Computed values

rutile titanium(IV) oxide, Ru atom occupying a Ti lattice site (RuTi), charge +2, spin 1, about C2 symmetry, nucleus: Ti with 6 O at 1.89 to 2.13 Å, 3.66 Å from the atom with the most spin, mean of 2 alike / HSE (remark: hardly checked against measurements for such a metal) / ⁴⁷Ti principal hyperfine coupling constant (smallest in magnitude) -1.00 MHz / principal titanium-47 hyperfine parameter of intermediate magnitude -1.00 MHz / principal titanium-47 hyperfine parameter of greatest magnitude -1.72 MHz / core-polarization contribution to the ⁴⁷Ti isotropic hyperfine coupling 0.14 MHz
germanium-I, interstitial Ti atom (Ti_i), at the measured lattice, charge +1, spin 3/2, about Td symmetry, nucleus: Ti with 10 Ge at 2.57 to 2.88 Å, part of the defect and with the most spin / HSE (remark: transition-metal guests' couplings missed their lab check; much of the isotropic part may be the PAW potential's error; the orbital term is left out, and may be large) / ⁴⁷Ti principal hyperfine coupling constant (smallest in magnitude) 17.9 MHz / principal titanium-47 hyperfine parameter of intermediate magnitude 17.9 MHz / principal titanium-47 hyperfine parameter of greatest magnitude 17.9 MHz / core-polarization contribution to the ⁴⁷Ti isotropic hyperfine coupling 30.8 MHz
antiferrodistortive strontium titanium trioxide, Ag atom occupying a Ti lattice site (AgTi), charge -2, spin 1/2, about Ci symmetry, nucleus: Ti with 6 O at 1.84 to 2.01 Å, 3.89 Å from the atom with the most spin, mean of 2 alike / HSE (remark: hardly checked against measurements for such a metal; some of the distortion may be the host's own) / ⁴⁷Ti principal hyperfine coupling constant (smallest in magnitude) -7.95 MHz / principal titanium-47 hyperfine parameter of intermediate magnitude -8.02 MHz / principal titanium-47 hyperfine parameter of greatest magnitude -12.8 MHz / core-polarization contribution to the ⁴⁷Ti isotropic hyperfine coupling 1.15 MHz
wurtzite AlN (space group P63mc), Ti on Al's site next to Y on Al's site, charge 0, spin 1/2, about Cs symmetry, nucleus: Ti with 4 N at 1.96 to 2.05 Å, part of the defect and with the most spin / HSE (remark: transition-metal guests' couplings missed their lab check; much of the isotropic part may be the PAW potential's error; the orbital term is left out, and may be large) / ⁴⁷Ti principal hyperfine coupling constant (smallest in magnitude) 9.56 MHz / principal titanium-47 hyperfine parameter of intermediate magnitude 34.5 MHz / principal titanium-47 hyperfine parameter of greatest magnitude 61.2 MHz / core-polarization contribution to the ⁴⁷Ti isotropic hyperfine coupling 52.2 MHz
bixbyite In2O3 (space group Ia-3), Ti on In's site next to Zn on In's site, charge +1, spin 1/2, on the In site with 6 O at a mean 2.19 Å and the In site with 6 O at a mean 2.19 Å, about C1 symmetry, nucleus: Ti with 6 O at 1.88 to 2.16 Å, part of the defect, 5.7 Å from the atom with the most spin / HSE (remark: transition-metal guests' couplings missed their lab check; a lower, rearranged state exists) / ⁴⁷Ti principal hyperfine coupling constant (smallest in magnitude) 0.03 MHz / principal titanium-47 hyperfine parameter of intermediate magnitude 0.03 MHz / principal titanium-47 hyperfine parameter of greatest magnitude -0.04 MHz / core-polarization contribution to the ⁴⁷Ti isotropic hyperfine coupling -0.01 MHz